We ran r2SCAN on ordered MgHfPt2Sb0.5As1.5 (C2, monoclinic) (-1.6% biaxial strain in the (001) plane) and found that its longest distance from Mg to its first shell of neighbours is 3.101 Å and its strain normal to the (001) plane is 1.536 %. We ran HSE06 on B2 Ga1 In4 P7 (Imm2, orthorhombic) and found that its onset of strong absorption (10 per μm) is 2.729 eV, its reflectance at 589 nm is 31.12 %, its refractive index at 589 nm is 3.518, its extinction coefficient at 589 nm is 0.128, its refractive index at 193 nm is 1.874 and its extinction coefficient at 193 nm is 3.000. When Be1 Li1 P1 (P63/mmc, hexagonal) is calculated with r2SCAN, the hole mass (harmonic mean over directions) is 0.453 m_e. We ran PBEsol on Mo1 Ru5 Si4 (P4/mmm, tetragonal) and found that its formation energy is -0.60 eV/atom. When Ti2CuAl2 (R3m) (-2% uniaxial strain along [0001]) is calculated with r2SCAN, the volume is 15.6 Å³/atom. When Ca5Bi2OSe (P4/mmm) is calculated with SG4, the bulk modulus is 48 GPa. We ran r2SCAN on Cl6 Ge1 Sr1 (R-3m, rhombohedral) and found that its density is 2.736 g/cm³, its mean distance to the nearest neighbour is 2.391 Å, its lattice constant c is 7.388 Å and its mean distance from the Cl site to its first shell of neighbours is 2.305 Å. We ran vdW-DF-C09 on Pt3 V1 (Pm-3m, cubic) (remark: doubtful) and found that its magnetic moment is 0.31 μB/atom. Experimentally, it has a saturation moment per atom of 0.0253 μB (Cu3Au type, atomically ordered). When K2 O9 Ti4 (C2/m, monoclinic) (-2.4% uniaxial strain along [010]) is calculated with HSE06 (remark: doubtful: the k-points may have missed a band edge, or a crossing of bands), the electron effective mass is 2.18 m_e. We ran r2SCAN on Ag1 Cd2 Cu3 Se4 Si2 Te4 (C2, monoclinic) and found that its electron effective mass is 0.10 m_e. When Cu3 Mn1 Pt4 (Pmmm, orthorhombic) is calculated with HSE06, the volume is 14.0 Å³/atom. When ordered Mg0.25Cd0.25Zn0.5O (R3m, rhombohedral) (+2% biaxial strain in the (11-20) plane) is calculated with LDA, the volume is 12.6 Å³/atom.